Relaxed structures from a DFT study of interstitial Pt at the perfect 60° dislocation in Si (Fd-3m)

They can include metastable forms and reference structures, such as a clean host or a free molecule. Learned potentials proposed many of the starting structures, and made any amorphous part.

The defect in the dipole's cell (PtSi576), relaxed in r2SCAN:
577
Lattice="18.2425 -18.9558 -1.0481 21.6862 18.9558 0.6063 0 0 15.3992" pbc="T T T"
Si 25.928 0.45 -0.254
Si 23.787 -0.395 -0.218
Si 17.603 -2.758 -0.067
Si 19.835 -16.201 0.018
Si 22.115 -15.406 0.028
Si 20.03 -6.718 0.048
Si 22.236 -5.922 0.042
Si 15.458 -3.597 0.006
Si 22.047 -3.559 -0.049
Si 24.239 -2.735 -0.044
Si 15.554 -15.371 0.08
Si 15.666 -13.036 0.145
Si 22.269 -13.04 0.075
Si 24.538 -12.282 0.113
Si 17.865 -12.227 0.095
Si 17.892 -9.874 0.111
Si 24.565 -9.895 0.107
Si 20.098 -9.078 0.083
Si 13.488 -6.841 0.148
Si 26.773 -6.697 0.112
Si 15.627 -5.951 0.088
Si 28.469 -3.497 0.058
Si 11.294 -3.181 0.143
Si 13.529 -9.16 0.181
Si 26.812 -9.104 0.165
Si 29.011 -5.832 0.178
Si 11.33 -9.901 0.348
Si 10.891 -0.932 0.332
Si 9.124 -6.145 0.486
Si 32.136 -2.401 0.472
Si 29.921 -1.811 0.524
Si 38.821 -0.419 0.527
Si 6.912 -6.792 0.608
Si 9.141 -3.859 0.591
Si 32.447 -0.081 0.571
Si 34.675 0.563 0.551
Si 4.998 -2.749 0.76
Si 35.033 2.856 0.758
Pt 29.344 0.443 0.888
Si 30.8 3.787 0.922
Si 33.014 6.745 0.892
Si 5.444 -0.412 0.975
Si 7.715 0.313 1.041
Si 1.167 0.412 0.983
Si 30.799 6.082 1.012
Si 8.405 2.624 1.135
Si 28.598 9.857 1.144
Si 28.749 2.779 1.23
Si 10.842 3.298 1.341
Si 10.841 5.753 1.295
Si 26.458 6.78 1.327
Si 13.085 9.075 1.314
Si 26.407 9.105 1.305
Si 17.675 5.92 1.43
Si 24.305 5.923 1.387
Si 13.092 6.647 1.357
Si 19.889 6.712 1.426
Si 19.839 9.076 1.403
Si 15.344 9.873 1.379
Si 22.052 9.874 1.377
Si 22.102 12.234 1.401
Si 15.4 12.269 1.386
Si 17.676 13.032 1.424
Si 24.31 13.057 1.353
Si 24.47 15.411 1.425
Si 15.617 2.733 1.49
Si 22.309 2.752 1.524
Si 17.825 3.554 1.506
Si 24.467 3.569 1.457
Si 17.865 15.4 1.485
Si 20.147 16.194 1.488
Si 27.235 -0.269 1.638
Si 13.966 -0.453 1.673
Si 20.521 -0.406 1.713
Si 16.103 0.395 1.656
Si 22.7 0.409 1.707
Si 18.727 -3.564 1.876
Si 14.362 -2.805 1.925
Si 20.903 -2.754 1.862
Si 16.55 -16.222 1.988
Si 18.781 -15.394 1.96
Si 18.936 -13.034 2.011
Si 21.17 -12.238 2.003
Si 21.207 -9.871 2.01
Si 16.793 -9.091 2.042
Si 23.441 -9.087 2.024
Si 16.726 -6.739 2.015
Si 23.385 -6.709 1.983
Si 18.907 -5.923 1.967
Si 25.613 -5.898 2.02
Si 12.356 -3.911 2.047
Si 25.368 -3.522 1.962
Si 14.587 -12.249 2.081
Si 14.611 -9.916 2.104
Si 27.968 -9.912 2.109
Si 30.22 -6.591 2.136
Si 12.427 -6.193 2.126
Si 27.556 -2.627 2.054
Si 10.231 -9.173 2.309
Si 32.53 -5.855 2.25
Si 10.224 -6.872 2.369
Si 32.814 -3.48 2.414
Si 35.109 -2.742 2.417
Si 31.221 0.708 2.439
Si 35.557 -0.395 2.475
Si 37.818 0.395 2.48
Si 5.865 -5.969 2.555
Si 8.123 -2.952 2.55
Si 5.94 -3.642 2.654
Si 33.982 3.637 2.711
Si 10.843 -0.899 2.776
Si 31.783 2.945 2.811
Si 34.068 5.96 2.795
Si 2.206 -0.399 2.91
Si 4.491 0.406 2.944
Si 8.567 -0.67 2.961
Si 4.962 2.744 3.001
Si 29.721 6.808 2.977
Si 29.695 9.113 3.037
Si 7.306 3.468 3.063
Si 7.421 5.86 3.095
Si 27.731 3.567 3.238
Si 27.592 5.928 3.188
Si 9.709 6.608 3.197
Si 11.959 9.923 3.217
Si 25.318 9.915 3.221
Si 12.146 2.632 3.32
Si 14.284 5.888 3.303
Si 16.519 6.701 3.342
Si 23.196 6.72 3.308
Si 16.482 9.082 3.313
Si 23.141 9.075 3.292
Si 18.723 9.866 3.328
Si 18.781 12.234 3.346
Si 25.35 12.244 3.262
Si 21.023 13.03 3.338
Si 25.583 2.783 3.391
Si 14.391 3.504 3.378
Si 21.174 3.559 3.431
Si 21.009 5.918 3.355
Si 21.212 15.391 3.404
Si 23.452 16.218 3.38
Si 12.681 0.312 3.5
Si 18.988 2.756 3.451
Si 17.209 -0.416 3.623
Si 23.943 -0.385 3.634
Si 19.372 0.408 3.609
Si 26.142 0.48 3.608
Si 22.039 -3.553 3.824
Si 17.613 -2.76 3.792
Si 19.842 -16.193 3.875
Si 15.495 -15.421 3.923
Si 22.119 -15.391 3.88
Si 22.277 -13.025 3.926
Si 17.847 -12.246 3.945
Si 20.092 -9.083 3.934
Si 20.031 -6.718 3.898
Si 15.63 -5.951 3.944
Si 22.239 -5.919 3.897
Si 15.471 -3.597 3.851
Si 29.061 -3.311 3.947
Si 11.214 -3.001 3.854
Si 24.234 -2.738 3.858
Si 15.64 -13.069 3.986
Si 24.548 -12.262 3.961
Si 17.883 -9.887 3.961
Si 24.587 -9.87 3.956
Si 26.841 -9.069 4.014
Si 26.822 -6.644 3.964
Si 29.075 -5.752 4.03
Si 13.541 -9.178 4.061
Si 13.505 -6.869 4.054
Si 11.336 -9.899 4.206
Si 31.541 -2.624 4.222
Si 9.132 -6.103 4.321
Si 32.176 -0.309 4.288
Si 6.92 -6.768 4.446
Si 9.132 -3.803 4.412
Si 38.842 -0.421 4.395
Si 34.483 0.423 4.383
Si 5.023 -2.75 4.628
Si 34.958 2.752 4.592
Si 1.163 0.421 4.835
Si 30.812 3.8 4.792
Si 33.019 6.752 4.752
Si 5.545 -0.424 4.866
Si 30.806 6.093 4.877
Si 7.886 0.291 4.979
Si 8.438 2.629 4.997
Si 28.601 9.877 4.983
Si 10.848 5.758 5.149
Si 26.458 6.787 5.081
Si 26.41 9.112 5.104
Si 10.857 3.307 5.199
Si 24.307 5.932 5.223
Si 13.097 6.651 5.207
Si 13.087 9.078 5.164
Si 15.346 9.875 5.23
Si 22.052 9.875 5.225
Si 15.395 12.269 5.237
Si 24.315 13.055 5.212
Si 15.604 2.735 5.335
Si 28.728 2.949 5.281
Si 24.461 3.58 5.3
Si 17.671 5.918 5.28
Si 19.886 6.711 5.276
Si 19.838 9.076 5.253
Si 22.103 12.236 5.254
Si 17.679 13.027 5.277
Si 24.484 15.411 5.291
Si 22.307 2.755 5.362
Si 17.819 3.55 5.354
Si 17.915 15.39 5.372
Si 20.177 16.191 5.358
Si 13.831 -0.496 5.493
Si 20.549 -0.405 5.535
Si 15.994 0.385 5.488
Si 22.723 0.414 5.51
Si 27.264 -0.313 5.636
Si 18.724 -3.567 5.736
Si 20.897 -2.755 5.723
Si 16.529 -16.226 5.833
Si 18.769 -15.399 5.809
Si 23.402 -6.7 5.832
Si 18.913 -5.925 5.818
Si 12.279 -3.738 5.809
Si 25.522 -3.503 5.776
Si 14.36 -2.805 5.761
Si 27.78 -2.632 5.835
Si 18.932 -13.038 5.861
Si 14.598 -12.271 5.934
Si 21.17 -12.237 5.854
Si 21.212 -9.869 5.859
Si 16.795 -9.092 5.893
Si 23.449 -9.08 5.873
Si 16.733 -6.738 5.865
Si 12.379 -6.062 5.941
Si 25.637 -5.884 5.869
Si 14.625 -9.947 5.962
Si 27.972 -9.907 5.959
Si 30.225 -6.6 5.985
Si 32.519 -5.862 6.107
Si 10.236 -9.143 6.153
Si 10.215 -6.842 6.21
Si 32.651 -3.475 6.16
Si 35.01 -2.748 6.217
Si 35.513 -0.416 6.298
Si 37.79 0.39 6.319
Si 31.407 0.652 6.266
Si 5.884 -5.966 6.408
Si 8.188 -2.952 6.421
Si 29.119 0.866 6.393
Si 5.988 -3.635 6.515
Si 31.825 2.941 6.65
Si 34.011 3.632 6.554
Si 34.078 5.956 6.643
Si 2.189 -0.397 6.747
Si 4.454 0.417 6.757
Si 4.964 2.75 6.845
Si 29.708 6.85 6.822
Si 8.772 -0.728 6.917
Si 7.307 3.484 6.905
Si 7.422 5.872 6.94
Si 29.698 9.148 6.882
Si 27.508 6.152 7.039
Si 9.709 6.615 7.045
Si 27.581 3.868 7.088
Si 23.147 9.078 7.139
Si 11.96 9.92 7.07
Si 25.338 9.882 7.064
Si 25.371 12.224 7.108
Si 12.15 2.602 7.179
Si 25.559 2.791 7.232
Si 14.389 3.495 7.231
Si 14.281 5.881 7.155
Si 21.016 5.918 7.201
Si 16.516 6.698 7.193
Si 23.204 6.726 7.152
Si 16.479 9.079 7.164
Si 18.721 9.862 7.18
Si 18.775 12.229 7.2
Si 21.018 13.025 7.191
Si 23.447 16.218 7.233
Si 18.988 2.757 7.296
Si 21.176 3.559 7.276
Si 21.217 15.384 7.269
Si 17.205 -0.41 7.429
Si 12.745 0.286 7.423
Si 19.381 0.409 7.426
Si 23.816 -0.397 7.485
Si 25.96 0.441 7.459
Si 17.588 -2.755 7.631
Si 19.839 -16.2 7.722
Si 22.121 -15.4 7.73
Si 20.034 -6.72 7.747
Si 22.244 -5.921 7.742
Si 15.447 -3.594 7.704
Si 22.083 -3.556 7.652
Si 24.294 -2.735 7.662
Si 15.493 -15.428 7.78
Si 15.641 -13.077 7.844
Si 22.278 -13.031 7.776
Si 24.55 -12.265 7.813
Si 17.845 -12.247 7.795
Si 17.885 -9.888 7.81
Si 24.59 -9.87 7.807
Si 20.094 -9.083 7.782
Si 13.489 -6.832 7.847
Si 26.833 -6.64 7.815
Si 15.626 -5.946 7.787
Si 29.086 -3.296 7.833
Si 11.293 -3.178 7.842
Si 13.534 -9.149 7.879
Si 26.845 -9.066 7.865
Si 29.088 -5.748 7.884
Si 11.336 -9.879 8.048
Si 10.891 -0.93 8.032
Si 31.54 -2.623 8.083
Si 9.124 -6.141 8.185
Si 38.818 -0.424 8.243
Si 32.239 -0.316 8.199
Si 34.518 0.405 8.247
Si 6.911 -6.786 8.308
Si 9.14 -3.856 8.29
Si 34.959 2.74 8.446
Si 5.009 -2.752 8.462
Si 30.801 3.841 8.604
Si 33.024 6.772 8.588
Si 5.449 -0.414 8.675
Si 7.719 0.312 8.741
Si 1.167 0.412 8.693
Si 30.811 6.127 8.706
Si 29.049 0.903 8.847
Si 8.408 2.623 8.835
Si 28.595 9.866 8.843
Si 28.642 3.153 8.999
Si 10.844 3.298 9.04
Si 10.842 5.753 8.995
Si 26.437 6.811 9.012
Si 13.086 9.072 9.015
Si 26.398 9.127 8.997
Si 24.316 13.046 9.049
Si 24.447 3.584 9.146
Si 17.676 5.923 9.129
Si 24.293 5.935 9.08
Si 13.094 6.646 9.058
Si 19.891 6.712 9.123
Si 19.84 9.075 9.102
Si 15.343 9.873 9.082
Si 22.055 9.872 9.074
Si 22.104 12.23 9.101
Si 15.39 12.267 9.091
Si 17.667 13.027 9.128
Si 24.486 15.401 9.126
Si 15.618 2.736 9.187
Si 22.295 2.755 9.217
Si 17.826 3.557 9.204
Si 17.839 15.396 9.193
Si 20.132 16.19 9.195
Si 13.967 -0.45 9.369
Si 20.506 -0.407 9.397
Si 27.166 -0.292 9.414
Si 16.104 0.398 9.35
Si 22.678 0.411 9.387
Si 20.889 -2.757 9.536
Si 18.715 -3.568 9.562
Si 25.511 -3.495 9.623
Si 14.358 -2.802 9.626
Si 16.533 -16.233 9.682
Si 18.769 -15.398 9.655
Si 18.932 -13.037 9.709
Si 21.169 -12.236 9.7
Si 21.212 -9.869 9.706
Si 16.787 -9.097 9.739
Si 23.449 -9.078 9.72
Si 16.721 -6.744 9.711
Si 23.402 -6.699 9.678
Si 18.902 -5.927 9.661
Si 25.635 -5.879 9.712
Si 12.352 -3.907 9.748
Si 27.758 -2.604 9.687
Si 14.576 -12.26 9.775
Si 14.605 -9.924 9.8
Si 27.97 -9.913 9.809
Si 30.221 -6.609 9.837
Si 12.428 -6.189 9.825
Si 10.232 -9.161 10.009
Si 32.512 -5.866 9.965
Si 32.626 -3.478 10.03
Si 31.159 0.715 10.013
Si 10.224 -6.862 10.07
Si 34.989 -2.75 10.078
Si 35.497 -0.418 10.174
Si 37.777 0.386 10.179
Si 5.867 -5.97 10.258
Si 8.128 -2.952 10.253
Si 5.946 -3.644 10.357
Si 33.96 3.619 10.383
Si 10.847 -0.898 10.477
Si 31.754 2.942 10.477
Si 34.057 5.948 10.483
Si 2.215 -0.405 10.609
Si 4.497 0.404 10.644
Si 8.571 -0.67 10.662
Si 4.967 2.743 10.7
Si 29.714 6.827 10.677
Si 29.695 9.128 10.738
Si 7.309 3.468 10.762
Si 7.423 5.861 10.793
Si 27.544 6.051 10.92
Si 9.71 6.607 10.896
Si 11.959 9.913 10.921
Si 25.318 9.913 10.93
Si 12.149 2.632 11.02
Si 27.629 3.732 11.014
Si 14.286 5.888 11.003
Si 16.52 6.703 11.045
Si 23.193 6.725 11.009
Si 16.481 9.085 11.017
Si 23.14 9.077 10.994
Si 18.724 9.864 11.029
Si 18.777 12.232 11.047
Si 25.352 12.242 10.966
Si 21.023 13.026 11.038
Si 18.985 2.756 11.15
Si 25.54 2.804 11.086
Si 14.394 3.504 11.079
Si 21.169 3.562 11.131
Si 21.006 5.919 11.056
Si 21.218 15.386 11.096
Si 23.459 16.211 11.075
Si 12.686 0.313 11.2
Si 17.204 -0.417 11.318
Si 23.86 -0.387 11.33
Si 19.365 0.408 11.302
Si 26.019 0.487 11.306
Si 15.47 -3.598 11.548
Si 22.027 -3.561 11.476
Si 17.612 -2.761 11.484
Si 24.215 -2.74 11.469
Si 19.84 -16.196 11.565
Si 15.479 -15.427 11.612
Si 22.117 -15.393 11.574
Si 22.275 -13.027 11.622
Si 17.84 -12.251 11.641
Si 20.088 -9.088 11.628
Si 20.025 -6.724 11.59
Si 15.629 -5.952 11.641
Si 22.231 -5.925 11.583
Si 11.216 -2.999 11.559
Si 15.631 -13.073 11.681
Si 24.546 -12.264 11.658
Si 17.879 -9.891 11.657
Si 24.584 -9.873 11.654
Si 26.838 -9.073 11.712
Si 26.816 -6.65 11.662
Si 29.067 -5.76 11.727
Si 29.03 -3.317 11.692
Si 13.539 -9.18 11.758
Si 13.504 -6.871 11.751
Si 11.334 -9.9 11.901
Si 9.134 -6.101 12.025
Si 31.485 -2.62 11.951
Si 32.031 -0.286 11.978
Si 9.135 -3.801 12.117
Si 38.834 -0.424 12.078
Si 34.396 0.426 12.067
Si 6.923 -6.767 12.151
Si 5.025 -2.751 12.328
Si 34.936 2.747 12.273
Si 33.016 6.75 12.442
Si 1.159 0.418 12.524
Si 30.803 3.794 12.479
Si 5.549 -0.425 12.566
Si 30.802 6.089 12.565
Si 7.889 0.291 12.679
Si 8.44 2.629 12.696
Si 28.602 9.878 12.691
Si 10.848 5.757 12.849
Si 26.441 6.819 12.84
Si 26.403 9.136 12.834
Si 10.859 3.306 12.899
Si 24.297 5.94 12.93
Si 13.098 6.648 12.909
Si 13.087 9.075 12.867
Si 15.343 9.879 12.936
Si 22.053 9.873 12.929
Si 15.388 12.278 12.948
Si 24.316 13.052 12.915
Si 15.606 2.733 13.036
Si 28.694 3.005 12.954
Si 24.446 3.59 13.009
Si 17.672 5.916 12.982
Si 19.887 6.709 12.98
Si 19.838 9.074 12.955
Si 22.104 12.233 12.954
Si 17.672 13.029 12.977
Si 17.881 15.395 13.018
Si 24.487 15.408 12.989
Si 20.156 16.19 13.028
Si 22.295 2.758 13.068
Si 17.821 3.548 13.057
Si 13.835 -0.498 13.195
Si 20.521 -0.408 13.236
Si 15.999 0.383 13.19
Si 22.681 0.414 13.217
Si 27.149 -0.325 13.268
Si 18.727 -3.569 13.423
Si 25.359 -3.535 13.412
Si 20.902 -2.757 13.399
Si 27.536 -2.665 13.434
Si 16.53 -16.22 13.52
Si 18.769 -15.399 13.5
Si 21.165 -12.244 13.549
Si 23.375 -6.72 13.525
Si 18.913 -5.927 13.514
Si 12.284 -3.741 13.511
Si 14.366 -2.808 13.462
Si 18.929 -13.039 13.556
Si 14.598 -12.268 13.631
Si 21.202 -9.877 13.555
Si 16.795 -9.092 13.59
Si 23.435 -9.096 13.569
Si 16.732 -6.739 13.562
Si 12.38 -6.067 13.642
Si 25.599 -5.908 13.555
Si 14.625 -9.945 13.66
Si 27.966 -9.909 13.659
Si 30.216 -6.593 13.682
Si 32.515 -5.837 13.824
Si 32.726 -3.442 13.836
Si 10.236 -9.153 13.853
Si 10.216 -6.849 13.911
Si 35.057 -2.732 13.894
Si 28.998 0.878 13.93
Si 35.5 -0.386 13.973
Si 37.788 0.397 13.998
Si 31.344 0.709 14.012
Si 5.884 -5.965 14.112
Si 8.186 -2.952 14.124
Si 5.986 -3.634 14.218
Si 34.024 3.64 14.243
Si 34.076 5.962 14.336
Si 2.186 -0.397 14.437
Si 31.832 2.981 14.352
Si 4.452 0.417 14.452
Si 4.961 2.749 14.54
Si 29.712 6.83 14.526
Si 8.771 -0.728 14.619
Si 7.306 3.483 14.602
Si 7.419 5.87 14.638
Si 29.7 9.132 14.584
Si 9.708 6.613 14.744
Si 27.524 6.103 14.764
Si 23.146 9.077 14.846
Si 11.958 9.922 14.77
Si 25.335 9.891 14.787
Si 25.368 12.231 14.819
Si 12.15 2.6 14.879
Si 25.568 2.797 14.926
Si 14.389 3.493 14.933
Si 27.634 3.808 14.863
Si 14.281 5.879 14.856
Si 21.015 5.917 14.908
Si 16.516 6.696 14.894
Si 23.204 6.723 14.865
Si 16.48 9.077 14.863
Si 18.721 9.862 14.879
Si 18.777 12.231 14.895
Si 21.018 13.026 14.887
Si 21.202 15.386 14.948
Si 23.437 16.22 14.921
Si 18.989 2.754 15.001
Si 21.175 3.557 14.986
Si 17.205 -0.414 15.138
Si 12.746 0.284 15.124
Si 19.38 0.405 15.139
